First-principles data

Calculations on a pair made of Ti at the Hf position and Ba at the Hf position in monoclinic hafnia (defect charge of -2) with r2SCAN meta-GGA yield a Bader effective charge of an individual O atom at a distance of 3.3 Å from the defect center of -1.33 e, a 3-atom average QTAIM charge for the lower-valued of 2 kinds of O site 3.4 Å from the defect centre of -1.31 e, a partial charge q from Bader analysis of one O atom 3.4 Å away from the defect center, the higher in signed value of 2 types there of -1.28 e, a Bader effective charge of an individual O atom at a distance of 3.8 Å from the defect center of -1.34 e, a Bader effective charge of an individual O atom at a distance of 4.1 Å from the defect center of -1.35 e and a Bader effective charge of an individual O atom at a distance of 4.4 Å from the defect center of -1.35 e. With r2SCAN+rVV10//rev-vdW-DF2, we obtain for Ir(C2H4)2Cp adsorbed on Ir(211) precovered with 7.7 O per nm² (periodic surface cell of 1.82 square nanometres) (remark: the same calculation in rev-vdW-DF2 missed its lab check on clean surfaces; it binds differently on the clean surface) a coverage-induced change in adsorption energy from the clean surface (positive if weaker) of 3.30 eV. With HSE06 hybrid DFT, we obtain for interstitial H in amorphous In-Ge oxide (In:Ge = 5:1) (155-atom sample no. 5) (remark: a learned potential made the glass; not checked against measurements; the RPA puts such levels lower in energy) a thermodynamic transition level (+1/-1) below EC (most favorable site per charge state, only hydride configurations at q = -1) of -1.19 eV and an energy of the conduction band minimum relative to the (+1/-1) transition level, between each charge state's most favourable site of -0.74 eV. With PBEsol ΔSCF on r2SCAN+rVV10 geometries, we obtain for an O atom (bonded to O, and to In of the surface) of intact adsorbed O2 on clean (110) surface of InP (adsorbed at a surface density of 0.68 × 10¹⁴ per cm²) (remark: its lab check passed, but had no case like this; a bond of the surface opens; less sure, as electrons probably drifted into a level that the hole pulls down) a BE(O 1s) relative to E_vac of the surface prior to adsorption (single-line experimental calibration) of 535.87 eV. With LAK on r2SCAN geometries, we obtain for an O atom (neighbours Ga at 1.84 Å (which has 4 O), Zn at 1.94 Å (4 O), In at 2.05 Å (3 O); 3.66 Å from the defect) at an O vacancy holding one H (charge 0; as H on metal; the missing O was bonded to 2 In and 2 Zn; nearest metals Zn at 1.8 Å, Zn at 2.0 Å, Ga at 3.3 Å, In at 3.3 Å and In at 3.4 Å) in InGaZnO4 (amorphous, low density, 5.24 g/cm³) (remark: a learned potential made the glass; it may ionize in a larger cell; this form is never the stable one in HSE06) a s-projected atomic spin population (PAW sphere) of 0.008 electrons and a l = 1 projected spin population in the atom's PAW augmentation sphere of 0.085 electrons. With r2SCAN+rVV10//rev-vdW-DF2, we obtain for SiI3CH3(a) → SiI2CH3(a) + I(a) on Ti5Si3(0001)-Si/Ti (remark: not checked against measurements; run without spin, with rev-vdW-DF2's change with spin added; the program warned about an electronic state) a reaction energy with each species adsorbed separately of -3.58 eV. Calculations on V migration by the interstitial mechanism in 3C-SiC (F-43m) (path: the lowest for long-range travel, charge +2) with GGA-PBEsol (remark: a change of spin could lower the barrier; a rival form or path lies close; not checked against measurements) yield a lowest principal component of the activation elastic dipole tensor, transition state minus the orientation average of the ground state (positive if the crystal expands) of -12.3 eV, a middle principal value of the elastic dipole difference between the transition state and the orientational average of the ground state, positive for expansion of 3.3 eV and a maximum eigenvalue of the elastic dipole difference P_saddle − ⟨Pgs⟩, with ⟨ ⟩ the average over orientations (positive = expansive) of 18.0 eV. Calculations on vacancy-mediated Ir diffusion in niobium monocarbide (NbC) (Fm-3m) (substituting for Nb, as a complex with a vacant Nb site) with r2SCAN meta-GGA yield a QTAIM charge of Ir in the ground-state configuration of 0.55 e, a μ(Ir) in the lowest-energy state of 0 Bohr magnetons, a ground-state relaxation volume of -4.4 Å^3 and a shortest Ir–C interatomic distance in the most stable configuration of 2.19 Å. Calculations on a pair made of Sn at the Si position and Mg at the Si position in α-quartz silicon dioxide (charge -1, spin 1/2, about C1 symmetry, nucleus: Si with 4 O at 1.61 to 1.62 Å, 5.42 Å from the atom with the most spin) with DD-PBE0 on HSE06 geometries (remark: HSE06, which gave the structure, may spread the hole too far) yield a net spin within the atom's Voronoi cell of 0.000 electrons. With TASK, we obtain for an O-vacancy–H complex near the SiO2/Si0.5Ge0.5(001) interface (Si0.5Ge0.5 strained to Si) (within Si0.5Ge0.5, 0.3 Å from interface no. 1) (remark: one site in one model; shallow levels aren't counted) a thermodynamically stable charge state for EF at the Si0.5Ge0.5 valence band maximum of 1 e and a stable defect charge state at EF = EC of Si0.5Ge0.5 of -1 e. Calculations on the intermediate in the aqueous oxidation of the Si-Si bond of Si(OH)-Si at a corner of a ten-atom cage cut from silicon and capped with H, as on a (111) face (a cluster model of silicon) by H2O2 with F⁻ (3 further explicit waters, etchant at 1 mol/L, its parts already together, multistep oxidation; at this point: adduct) with B3LYP-D4/C-PCM yield a Si–Si distance to the leaving group of 2.379 Å. With r2SCAN meta-GGA, we obtain for brittle cleavage parallel to the (211) crystallographic plane of niobium metal (Nb) (Im-3m) (remark: this method missed its lab check; r2SCAN probably overstates the clean faces' magnetism; leaves out plastic flow and lattice trapping) an ideally brittle (Griffith) mode I toughness, minimised over crack front orientation of 0.59 MPa m^0.5 and a Griffith K_Ic for the toughest crack-front direction of 0.62 MPa m^0.5. With PBEsol at r2SCAN's lattice, we obtain for Cl at the O position in bixbyite indium(III) oxide (Ia-3) (charge +1, C1 symmetry, atom: the defect's Cl, with 4 In and 4 O as neighbours) an ωE (stiffest axis, all other atoms clamped) of 365 1/cm. Calculations on C_Si substitution at the coincidence-site-lattice interface between tetragonal MoSi2(110) and a graphene bilayer (solute coverage of one atom per 0.71 nm², surface unit cells matched 4:13, relative rotation 13.9°, 2.1% and 1.8% strain on graphene) with RPBE+D4 (remark: not checked against measurements; an idealized interface, with no sites tried inside the graphene) yield a minimum segregation energy over all sites, relative to a substitutional site in bulk MoSi2 (negative if bound) of -1.47 eV. With r2SCAN meta-GGA, we obtain for a pair made of Sr at the Hf position and F at the O position in HZO (HfZrO4) (Pc) (chemically ordered alloy, most stable configuration at every charge state) (remark: one charge would lose its carrier to a band; not checked against measurements) an E(-/3-) - E_VBM of 4.61 eV, a pressure coefficient of the (-1/-3) transition level relative to the valence band maximum of 9 meV/GPa and a pressure coefficient of EC − ε(-1/-3) of 4 meV/GPa. With optB88-vdW//rev-vdW-DF2, we obtain for the reaction Mo(CH2CHCH2)Cp(CO)2* → Mo(cyclo[CCHCHCHCH])(CH2CHCH2)(CO)2* + H* on Mo(111) (remark: the same calculation in rev-vdW-DF2 missed its lab check) a transition-state energy relative to the adsorbed reactant of 0.66 eV and an ETS relative to the gas-phase reactant of -3.95 eV. Calculations on an In atom (neighbours O at 2.13, 2.20, 2.23, 2.23, 2.28 and 2.39 Å; nearest metal Zn at 2.87 Å; 2.4 Å from the defect) at an O vacancy (charge +2; the missing O was bonded to 4 In; nearest metals In at 1.8 Å, In at 2.4 Å, In at 2.9 Å, In at 3.0 Å and Zn at 3.2 Å) in amorphous indium zinc oxide with an atomic In:Zn ratio of 5:1 with HSE06 ΔSCF on r2SCAN geometries (remark: not checked against measurements; a learned potential made the glass; without the cell's charged background, about 0.2 eV higher per unit of positive charge) yield an In 3d chemical shift in binding energy, referenced to the average of all In sites in the defect-free film of 0.25 eV. With optB86b-vdW on r2SCAN geometries, we obtain for Sb migration by the interstitial mechanism in TaSi2 (P6222) (remark: not checked against measurements) a migration energy along [001] of 2.38 eV, a 3D migration barrier of 2.85 eV and a formation energy of the highest transition state for Sb migration, referenced to bulk Sb of 8.01 eV. With r2SCAN+rVV10, we obtain for a 4-atom iron cluster supported on β-Si3N4(10-10) bearing 4.5 NH2 and 4.5 NH per square nanometre (most stable isomer not lying flat on the surface) (remark: an atom lies within the surface) a shortest intracluster Fe–Fe distance of 2.29 Å, a nearest-neighbour distance to surface N of 2.04 Å, a qB(cluster) of 0.06 e, a sum of the Hirshfeld spin moments of the cluster atoms of 11.9 Bohr magnetons and an adhesion energy relative to the free cluster frozen in its supported geometry (positive = bound) of 2.55 eV. Calculations on a pair made of F at an interstitial site and Sb at a substitutional site in diamond-cubic germanium (most stable geometry for each charge state) with HSE06 hybrid DFT yield a V_rel (q = 0) of 16.5 Å^3, a formation energy sensitivity to equibiaxial tensile strain in the (001) plane for the defect with charge 0, ∂E_form/∂ε of -97 meV/% and a formation energy change per unit tensile strain under [110] uniaxial stress, defect charge 0 of -47 meV/%. Calculations on the removal of one surface atom as TiCl4(g) on clean (001) surface of anatase TiO2 with 5.5 O nm⁻² exchanged for Cl at a ratio of 2 Cl per O (in-plane supercell area: 1.28 nm2) with r2SCAN+rVV10 (remark: not checked against measurements; a rebuilt layer, which a real surface needn't reach; an upper bound; the starting surface has a lower form) yield an E_removal (easiest site found, any ligands from the surface) of 0.75 eV. With HSE06 on r2SCAN geometries, we obtain for c-Ge (Fd-3m) containing 1.4×10²¹ V atoms per cm³ on lattice sites (3.12 at.%) (periodic dopants in the neutral charge state, undoped r2SCAN lattice vectors, spin-orbit effects omitted, bottom of the conduction band taken at L) (remark: this method missed its lab check; the band edge that is followed isn't the host's outermost in this method) a theoretical ΔEg on doping (host-like band edges) of 0.292 eV. Calculations on the reaction Cu(acac)2* → Cu(CH3C(O)CHC(CH2)O)(acac)* + H* on Al-terminated θ-CuAl2(001) (acac: acetylacetonate) with RPBE//rev-vdW-DF2 (remark: the surface itself rearranges; it probably has a faster way to split) yield a transition-state energy relative to the adsorbed reactant of 0.87 eV. With HSE06 hybrid DFT, we obtain for an added N atom (bonded to 2 H at 1.01 Å and 1 Si at 1.70 Å; 2.0 Å into the amorphous SiO2 from the interface) at a Si dangling bond (backed by two O and one Si) with added NH2 (charge 0; 1.7 Å into the amorphous SiO2 from the interface) in a stack of SiO2/Si(110) interface (remark: one small model of the interface) an IAO-derived net atomic charge q(N) in the ground state of -0.94 e. Calculations on the surface reaction CHCHCHCHCCHCH(ads) + O(ads) → CHCHCCHCHCHC(ads) + OH(ads) on Rh(100) with optB88-vdW//rev-vdW-DF2 (remark: not checked against measurements) yield a reaction energy with each species adsorbed separately of -0.13 eV. Calculations on a pair made of Zn at the Al position and Be at the Al position in 2H-aluminum nitride (q = +1, S = 3/2, approximate Cs symmetry) with DD-PBE0 on HSE06 geometries (remark: a lower, rearranged state exists; a state with opposed spins is lower; the ground state is unsure) yield a summed spin population Σρ(Al) of 0.01 electrons, a summed spin population Σρ(Be) of 0.01 electrons, a summed spin population Σρ(N) of 2.87 electrons and a summed spin population Σρ(Zn) of 0.10 electrons. Calculations on the intermediate in the aqueous cleavage of the Si-O bond of Si(OSiH3)(OH)2-OSiH3 (a cluster model of SiO2) by water (no further explicit waters, etchant at 1 mol/L, associative path; at this point: adduct) with B3LYP-D4/C-PCM yield a Si(central)–O(leaving) bond length of 1.716 Å. Calculations on an O vacancy with 2 N in place of 2 O beside it near the interface of orthorhombic Hf0.5Zr0.5O2(100) on amorphous SiO2 (0.3 Å into the orthorhombic Hf0.5Zr0.5O2 from interface 1) with TASK (remark: one site in one model; a metastable level in HSE06; includes a wider rearrangement of the stack; the same calculation in HSE06 missed its lab check) yield a Fermi energy, from the orthorhombic Hf0.5Zr0.5O2 VBM, at which charge states +3 and +2 are equally stable of 1.40 eV. With HSE06 on r2SCAN geometries, we obtain for an O atom (neighbours Ga at 1.89 Å (which has 5 O), Ga at 1.90 Å (3 O), In at 2.16 Å (6 O), Zn at 2.32 Å (5 O); 3.0 Å from the defect) at an O vacancy with one H 2.3 Å away (charge 0; as H on metal; the missing O was bonded to 1 Ga and 2 Zn; the metals nearest to the vacant site are Ga at 1.7 Å, Zn at 1.8 Å, Zn at 2.2 Å, Zn at 2.6 Å and Ga at 3.2 Å) in In-Ga-Zn oxide (amorphous, 1:3:6 metal atomic ratio) (remark: a learned potential made the glass; this form is never the stable one in HSE06) a s-projected atomic spin population (PAW sphere) of 0.005 electrons and a l = 1 projected spin population in the atom's PAW augmentation sphere of 0.032 electrons. With r2SCAN meta-GGA, we obtain for a Ga atom (bonded to 4 O; 2.34 Å from the defect) at interstitial H (charge -1; as H on metal; nearest metals Ga at 1.6 Å, Zn at 2.1 Å, Ga at 2.3 Å, Ga at 2.9 Å and Ga at 3.1 Å) in amorphous gallium zinc oxide with an atomic Ga:Zn ratio of 2:1 (remark: such values missed their lab check; a learned potential made the glass; usually not the lowest form at this charge; includes a lasting rearrangement of the glass) a ⁷¹Ga quadrupole coupling constant (C_Q) of 22.9 MHz and an electric-field-gradient (EFG) asymmetry η of 0.28. Calculations on CH on Si-precovered (17.7 nm⁻²), Si-terminated Mo3Si(110) (periodic surface cell of 1.35 square nanometres) with rev-vdW-DF2 (remark: this method missed its lab check on clean surfaces; the surface itself rearranges; an adsorbed state may be short-lived; the search may have missed a lower arrangement of the layer) yield a formation energy ΔEf with respect to gaseous CH4 and H2 of 0.94 eV and a coverage-induced change in adsorption energy from the clean surface (positive if weaker) of -0.35 eV. Calculations on the aqueous conversion of [Ti(C2H5NO2)(OH)(H2O)4]²⁺ (octahedral, doublet, ligand bound by 1 carboxyl O, protonated at amine N) to [Ti(C2H4NO2)(H2O)4]²⁺ (octahedral, doublet, ligand bound by 1 amine N and 1 carboxyl O) (balanced by liquid water; ligand, in any protonation state: glycinate) with PBE0-D3(BJ)/SMD//B3LYP-D4 with no outer waters (remark: not checked against measurements) yield a standard Gibbs energy difference (products − reactants) at 25 °C of 16.7 kJ mol⁻¹.